Simulation summary

a 4-atom Fe cluster on a free monolayer of MoS2, with one top S in 16 missing, unreacted with the surface | PBEsol (remark: the same calculation in r2SCAN+rVV10 missed its lab check; rests on an intact structure that is metastable against reacting with the surface; the flat form isn't level) | ΔE(upright or heaped − flat-lying): -0.46 eV
a 3-atom Ni cluster on hydroxylated monoclinic HfO2(-111), with 2.3 terminal OH and 2.3 bridging OH per nm², unreacted with the surface | rev-vdW-DF2 (remark: the same calculation in r2SCAN+rVV10 missed its lab check; rests on an intact structure that is metastable against reacting with the surface) | ΔE(upright or heaped − flat-lying): 0.14 eV
Pd ad-cluster of 6 atoms on Pt(111), unreacted with the surface | PBEsol (remark: the same calculation in r2SCAN+rVV10 missed its lab check) | ΔE(upright or heaped − flat-lying): 0.84 eV
a 3-atom Bi cluster on bare Si(100), with buckled dimers (p(2×2)), unreacted with the surface | r2SCAN+rVV10 (remark: this method missed its lab check) | ΔE(upright or heaped − flat-lying): 1.15 eV
Sn_3 cluster on Mo(110) with a 1/2 ML (2×1) O overlayer in threefold hollows, unreacted with the surface | PBEsol (remark: the same calculation in r2SCAN+rVV10 missed its lab check) | ΔE(upright or heaped − flat-lying): 0.80 eV
5-atom Zn nanocluster on the (0001) face of 4H-SiC, with one hydrogen atom bound to each outermost silicon atom, unreacted with the surface | r2SCAN+rVV10 (remark: this method missed its lab check; a larger cell may hold a lower, longer shape) | ΔE(upright or heaped − flat-lying): -0.34 eV
a 5-atom Ag cluster on bare RuAl(110), unreacted with the surface | PBEsol (remark: the same calculation in r2SCAN+rVV10 missed its lab check) | ΔE(upright or heaped − flat-lying): 0.53 eV
Nb_3 cluster adsorbed on the α-cristobalite SiO2(101) surface at a coverage of 4.9 single silanols/nm², unreacted with the surface | r2SCAN+rVV10 (remark: this method missed its lab check; may include a change of the surface itself; rests on an intact structure that is metastable against reacting with the surface) | ΔE(upright or heaped − flat-lying): 0.72 eV
supported Nb_5 cluster on a graphene sheet, unreacted with the surface | rev-vdW-DF2 (remark: the same calculation in r2SCAN+rVV10 missed its lab check) | ΔE(upright or heaped − flat-lying): -1.67 eV
2-atom rhodium cluster supported on β-Si3N4(10-10) bearing 4.5 NH2 and 4.5 NH per square nanometre, unreacted with the surface | HSE06+D3(BJ)//r2SCAN+rVV10 (remark: the same calculation in r2SCAN+rVV10 missed its lab check; may include a change of the surface itself; an atom lies within the surface) | ΔE(upright or heaped − flat-lying): 0.12 eV
Al_6/ML-MoTe2 (ML = monolayer), unreacted with the surface | PBEsol (remark: the same calculation in r2SCAN+rVV10 missed its lab check) | ΔE(upright or heaped − flat-lying): -0.78 eV
Zn_2/RuO2(110) (clean surface), unreacted with the surface | r2SCAN+rVV10 (remark: this method missed its lab check; the slab's magnetism may be an artefact) | ΔE(upright or heaped − flat-lying): 1.80 eV
a 5-atom Re cluster on Ir(111), unreacted with the surface | r2SCAN+rVV10 (remark: this method missed its lab check) | ΔE(upright or heaped − flat-lying): 0.57 eV
Zn_5/TiC(100) (clean surface), unreacted with the surface | PBEsol (remark: the same calculation in r2SCAN+rVV10 missed its lab check) | ΔE(upright or heaped − flat-lying): -0.09 eV
a 5-atom Nb cluster on Cu(100), unreacted with the surface | RPBE (remark: the same calculation in r2SCAN+rVV10 missed its lab check) | ΔE(upright or heaped − flat-lying): -0.14 eV
supported Ni_3 cluster on the θ-TaN(0001) surface with a complete NH layer in the next N positions, unreacted with the surface | r2SCAN+rVV10 (remark: this method missed its lab check; rests on an intact structure that is metastable against reacting with the surface; the program warned about an electronic state; the slab's magnetism may be an artefact; an idealized termination) | ΔE(upright or heaped − flat-lying): 1.13 eV
a 4-atom Pd cluster on bare wurtzite ZnO(10-10), unreacted with the surface | PBEsol (remark: the same calculation in r2SCAN+rVV10 missed its lab check; the flat form isn't level) | ΔE(upright or heaped − flat-lying): -0.18 eV
Nb 6-atom cluster supported on TiN(111) with a complete O layer occupying the next layer of N sites, unreacted with the surface | r2SCAN+rVV10 (remark: this method missed its lab check; a larger cell may hold a lower, longer shape; an idealized termination) | ΔE(upright or heaped − flat-lying): -1.38 eV
a 6-atom Zn cluster on hydroxylated α-Al2O3(0001), with 15.3 bridging OH per nm², unreacted with the surface | r2SCAN+rVV10 (remark: this method missed its lab check; the flat form isn't level) | ΔE(upright or heaped − flat-lying): -0.18 eV